DFT results

At the r2SCAN + T-matrix and Boltzmann transport level, a substitutional Mo impurity at the C site in 4H-SiC (4H polytype, hexagonal (h) C site, neutral, Mo relaxed off the site, like an interstitial beside a vacancy, averaged over directions) (remark: this method missed its lab check) shows a threshold defect concentration (lowering the lattice thermal conductivity at 300 K by 10%) of 1.5e+18 cm⁻³ and a threshold defect concentration (lowering the lattice thermal conductivity at 300 K by 50%) of 2.9e+19 cm⁻³.

At the r2SCAN + T-matrix and Boltzmann transport level, a substitutional Sc impurity at the Ga site in zinc-blende GaAs (space group F-43m) (neutral) (remark: this method missed its lab check) shows a threshold defect concentration (lowering the lattice thermal conductivity at 300 K by 10%) of 1.1e+19 cm⁻³ and a threshold defect concentration (lowering the lattice thermal conductivity at 300 K by 50%) of 1.9e+20 cm⁻³.

According to r2SCAN + T-matrix and Boltzmann transport, a substitutional As impurity at the N site in wurtzite GaN (space group P63mc) (neutral, averaged over directions) (remark: this method missed its lab check) has a threshold defect concentration (lowering the lattice thermal conductivity at 300 K by 10%) of 7.1e+18 cm⁻³ and a threshold defect concentration (lowering the lattice thermal conductivity at 300 K by 50%) of 1.2e+20 cm⁻³.

According to r2SCAN + T-matrix and Boltzmann transport, substitutional Ge in diamond (C) (neutral) (remark: this method missed its lab check) has a threshold defect concentration (lowering the lattice thermal conductivity at 300 K by 10%) of 1.4e+18 cm⁻³ and a threshold defect concentration (lowering the lattice thermal conductivity at 300 K by 50%) of 2.2e+19 cm⁻³.

According to r2SCAN + T-matrix and Boltzmann transport, a substitutional Ge impurity at the As site in c-BAs (charge -1, no free-carrier scattering) (remark: this method missed its lab check on dopants that give free carriers; the change in the bonds probably reaches beyond the atoms calculated) has a threshold defect concentration (lowering the lattice thermal conductivity at 300 K by 10%) of 1.5e+19 cm⁻³ and a threshold defect concentration (lowering the lattice thermal conductivity at 300 K by 50%) of 1.8e+20 cm⁻³.

At the r2SCAN + T-matrix and Boltzmann transport level, a substitutional C impurity at the N site in beta-Si3N4 (2c (on the threefold axis) N site, charge -1, no free-carrier scattering, averaged over directions) (remark: this method missed its lab check on dopants that give free carriers; the defect's scattering is probably a little low; the change in the bonds probably reaches beyond the atoms calculated; this method makes the pure crystal's conductivity far too high; a defect's relative effect may be much too large) shows a threshold defect concentration (lowering the lattice thermal conductivity at 300 K by 10%) of 8.1e+19 cm⁻³.

According to PBEsol (partly with r2SCAN force constants) + T-matrix and Boltzmann transport, Sb on In's site in bixbyite In2O3 (space group Ia-3) (S6-symmetric In site, charge +2, no free-carrier scattering) (remark: the same calculation in r2SCAN missed its lab check on dopants that give free carriers; the defect's scattering is probably a little low) has a threshold defect concentration (lowering the lattice thermal conductivity at 300 K by 10%) of 2.7e+20 cm⁻³.

At the HSE06 (partly with r2SCAN force constants) + T-matrix and Boltzmann transport level, B on N's site in wurtzite AlN (space group P63mc) (charge -2, no free-carrier scattering, averaged over directions) (remark: the same calculation in r2SCAN missed its lab check on dopants that give free carriers; the defect's scattering is probably a little low; the change in the bonds probably reaches beyond the atoms calculated) shows a threshold defect concentration (lowering the lattice thermal conductivity at 300 K by 10%) of 9.3e+18 cm⁻³ and a threshold defect concentration (lowering the lattice thermal conductivity at 300 K by 50%) of 1.4e+20 cm⁻³.

At the PBEsol (partly with r2SCAN force constants) + T-matrix and Boltzmann transport level, a substitutional Ge impurity at the B site in zinc-blende BP (charge +1, no free-carrier scattering) (remark: the same calculation in r2SCAN missed its lab check on dopants that give free carriers; from a small supercell, whose images affect the defect strongly) shows a threshold defect concentration (lowering the lattice thermal conductivity at 300 K by 10%) of 1.4e+18 cm⁻³ and a threshold defect concentration (lowering the lattice thermal conductivity at 300 K by 50%) of 3.5e+19 cm⁻³.

According to r2SCAN + T-matrix and Boltzmann transport, a substitutional Pb impurity at the Mg site in B1 MgO (neutral) (remark: this method missed its lab check) has a threshold defect concentration (lowering the lattice thermal conductivity at 300 K by 10%) of 1.2e+19 cm⁻³ and a threshold defect concentration (lowering the lattice thermal conductivity at 300 K by 50%) of 2e+20 cm⁻³.

At the r2SCAN + T-matrix and Boltzmann transport level, a substitutional Ga impurity at the Al site in alpha-Al2O3 (space group R-3c) (charge -2, Ga relaxed off the site, no free-carrier scattering, averaged over directions) (remark: this method missed its lab check on dopants that give free carriers; the defect's scattering is probably a little low; may not be converged in the phonon mesh) shows a threshold defect concentration (lowering the lattice thermal conductivity at 300 K by 10%) of 1.7e+19 cm⁻³ and a threshold defect concentration (lowering the lattice thermal conductivity at 300 K by 50%) of 2.8e+20 cm⁻³.

At the PBEsol (partly with r2SCAN force constants) + T-matrix and Boltzmann transport level, a substitutional In impurity at the Al site in cubic AlSb (neutral) (remark: the same calculation in r2SCAN missed its lab check) shows a threshold defect concentration (lowering the lattice thermal conductivity at 300 K by 10%) of 8e+18 cm⁻³ and a threshold defect concentration (lowering the lattice thermal conductivity at 300 K by 50%) of 1.7e+20 cm⁻³.

At the PBEsol (partly with r2SCAN force constants) + T-matrix and Boltzmann transport level, a substitutional Ge impurity at the Sb site in zinc-blende GaSb (space group F-43m) (charge -1, no free-carrier scattering) (remark: the same calculation in r2SCAN missed its lab check on dopants that give free carriers; the defect's scattering is probably a little low; the host's gap nearly or wholly closes in this functional) shows a threshold defect concentration (lowering the lattice thermal conductivity at 300 K by 10%) of 6.3e+19 cm⁻³ and a threshold defect concentration (lowering the lattice thermal conductivity at 300 K by 50%) of 9.5e+20 cm⁻³.

At the r2SCAN + T-matrix and Boltzmann transport level, the B interstitial in diamond cubic Si (charge +1, no free-carrier scattering) (remark: this method missed its lab check on dopants that give free carriers) shows a threshold defect concentration (lowering the lattice thermal conductivity at 300 K by 10%) of 1.6e+19 cm⁻³ and a threshold defect concentration (lowering the lattice thermal conductivity at 300 K by 50%) of 4.4e+20 cm⁻³.

According to PBEsol (partly with r2SCAN force constants) + T-matrix and Boltzmann transport, a substitutional Mg impurity at the Be site in wurtzite BeO (space group P63mc) (charge -2, no free-carrier scattering, averaged over directions) (remark: the same calculation in r2SCAN missed its lab check on dopants that give free carriers; the defect's scattering is probably a little low) has a threshold defect concentration (lowering the lattice thermal conductivity at 300 K by 10%) of 2.7e+18 cm⁻³ and a threshold defect concentration (lowering the lattice thermal conductivity at 300 K by 50%) of 3e+19 cm⁻³.

At the PBEsol (partly with r2SCAN force constants) + T-matrix and Boltzmann transport level, W on Si's site in zinc-blende GeSi (space group F-43m) (ordered model, neutral, 2 unpaired electrons) (remark: the same calculation in r2SCAN missed its lab check; leaves out scattering by the defect's spin or reorientation; from a small supercell, whose images affect the defect strongly; the real, disordered material conducts heat much less well) shows a threshold defect concentration (lowering the lattice thermal conductivity at 300 K by 10%) of 6.7e+17 cm⁻³ and a threshold defect concentration (lowering the lattice thermal conductivity at 300 K by 50%) of 2.4e+19 cm⁻³.

According to PBEsol (partly with r2SCAN force constants) + T-matrix and Boltzmann transport, a substitutional Mg impurity at the Al site in zinc-blende AlAs (space group F-43m) (charge -1, no free-carrier scattering) (remark: the same calculation in r2SCAN missed its lab check on dopants that give free carriers; the defect's scattering is probably a little low) has a threshold defect concentration (lowering the lattice thermal conductivity at 300 K by 10%) of 1.3e+19 cm⁻³ and a threshold defect concentration (lowering the lattice thermal conductivity at 300 K by 50%) of 2e+20 cm⁻³.

According to HSE06 (partly with r2SCAN force constants) + T-matrix and Boltzmann transport, substitutional Sn in diamond-cubic Ge (neutral) (remark: the same calculation in r2SCAN missed its lab check) has a threshold defect concentration (lowering the lattice thermal conductivity at 300 K by 10%) of 3.5e+19 cm⁻³ and a threshold defect concentration (lowering the lattice thermal conductivity at 300 K by 50%) of 9.2e+20 cm⁻³.

According to HSE06 (partly with r2SCAN force constants) + T-matrix and Boltzmann transport, a substitutional Si impurity at the Ga site in corundum-type Ga2O3 (charge +1, no free-carrier scattering, averaged over directions) (remark: the same calculation in r2SCAN missed its lab check on dopants that give free carriers; the defect's scattering is probably a little low) has a threshold defect concentration (lowering the lattice thermal conductivity at 300 K by 10%) of 1.9e+20 cm⁻³.

At the HSE06 (partly with r2SCAN force constants) + T-matrix and Boltzmann transport level, a vacancy on O's site in ZnInGaO4 (space group R3m) (ordered model, (1 Ga + 3 Zn)-coordinated O site, neutral, averaged over directions) (remark: the same calculation in r2SCAN missed its lab check; the real, disordered material conducts heat much less well; a lower structure may have been missed; this charge state may not be the stable one) shows a threshold defect concentration (lowering the lattice thermal conductivity at 300 K by 10%) of 3.1e+19 cm⁻³ and a threshold defect concentration (lowering the lattice thermal conductivity at 300 K by 50%) of 6.6e+20 cm⁻³.

At the HSE06 (partly with r2SCAN force constants) + T-matrix and Boltzmann transport level, a substitutional Mg impurity at the B site in zinc-blende BN (charge -1, no free-carrier scattering) (remark: the same calculation in r2SCAN missed its lab check on dopants that give free carriers; the defect's scattering is probably a little low) shows a threshold defect concentration (lowering the lattice thermal conductivity at 300 K by 10%) of 3.8e+18 cm⁻³ and a threshold defect concentration (lowering the lattice thermal conductivity at 300 K by 50%) of 7.9e+19 cm⁻³.

According to r2SCAN + T-matrix and Boltzmann transport, a substitutional Er impurity at the In site in zinc-blende InP (neutral) (remark: this method missed its lab check) has a threshold defect concentration (lowering the lattice thermal conductivity at 300 K by 10%) of 2e+18 cm⁻³ and a threshold defect concentration (lowering the lattice thermal conductivity at 300 K by 50%) of 4.6e+19 cm⁻³.

At the HSE06 (partly with r2SCAN force constants) + T-matrix and Boltzmann transport level, a substitutional Mg impurity at the In site in wurtzite InN (space group P63mc) (charge -1, no free-carrier scattering, averaged over directions) (remark: the same calculation in r2SCAN missed its lab check on dopants that give free carriers; the defect's scattering is probably a little low) shows a threshold defect concentration (lowering the lattice thermal conductivity at 300 K by 10%) of 7e+18 cm⁻³ and a threshold defect concentration (lowering the lattice thermal conductivity at 300 K by 50%) of 1.5e+20 cm⁻³.